Q: What does B2GP-PLYP-D3(BJ)//ωB97X-D3(BJ) give for gaseous Co(OAc) (name: (acetato)cobalt) (remark: not checked against measurements; an electronic state is unsure)?
A: The anion vertical detachment energy (the anion is rearranged) is 1.95 eV.

Q: What does B2GP-PLYP-D3(BJ)//ωB97X-D3(BJ) give for gaseous CHF2CF2CH2F (name: 1,1,2,2,3-pentafluoropropane) (remark: not checked against measurements; an electronic state is unsure; not a one-electron transition, so may not be a spectrum's first strong band; the ion is at best metastable)?
A: The anion vertical detachment energy (the anion is in loosely held pieces) is 5.08 eV.

Q: What does ωB97M-V//ωB97X-D3(BJ) give for gaseous CHFBr2 (name: dibromofluoromethane) (remark: not checked against measurements; spin-contaminated)?
A: The anion vertical detachment energy (the anion is in loosely held pieces) is 3.75 eV.

Q: What does B2GP-PLYP-D3(BJ)//ωB97X-D3(BJ) give for gaseous Co(SiH3)(CO) (name: carbonyl(silyl)cobalt) (remark: not checked against measurements; the double hybrid and the other functionals disagree)?
A: The anion vertical detachment energy is 1.07 eV.

Q: What does CCSD(T)//ωB97X-D3(BJ) give for gaseous Ru(NH3) (name: ammineruthenium) (remark: not checked against measurements)?
A: The anion vertical detachment energy (the anion is in loosely held pieces) is 1.20 eV.

Q: What does ωB97M-V//ωB97X-D3(BJ) give for gaseous CF3NF2 (name: pentafluoromethylamine) (remark: not checked against measurements; unsure, as CCSD(T) disagrees)?
A: The anion vertical detachment energy (the anion is much stretched) is 4.42 eV.

Task: estimate the r2SCAN-D4//ωB97X-D3(BJ) result for gaseous BMe2(OAc) (name: (acetato)dimethylborane) (remark: not checked against measurements; the ion is at best metastable).
Answer: anion vertical detachment energy 0.99 eV

Task: estimate the ωB97M-V//ωB97X-D3(BJ) result for gaseous 2-C5F8 (name: octafluoro-2-pentyne) (remark: not checked against measurements).
Answer: anion vertical detachment energy 2.58 eV

Task: estimate the CCSD(T)//ωB97X-D3(BJ) result for gaseous Rh(OMe) (name: methoxorhodium) (remark: not checked against measurements; a ground state's spin is unsure; not a one-electron transition, so may not be a spectrum's first strong band).
Answer: anion vertical detachment energy 1.22 eV

Task: estimate the r2SCAN-D4//ωB97X-D3(BJ) result for gaseous Mn(CO)3 (name: tricarbonylmanganese) (remark: not checked against measurements; the double hybrid and the other functionals disagree; a ground state's spin is unsure).
Answer: anion vertical detachment energy 1.93 eV

Q: What does CCSD(T)//ωB97X-D3(BJ) give for gaseous SiHF3 (name: trifluorosilane) (remark: not checked against measurements; the ion is at best metastable)?
A: The anion vertical detachment energy is 1.78 eV.

Task: estimate the CCSD(T)//ωB97X-D3(BJ) result for gaseous GaMe3(PH3) (name: trimethyl(phosphine)gallium) (remark: not checked against measurements; the ion is at best metastable).
Answer: anion vertical detachment energy 0.86 eV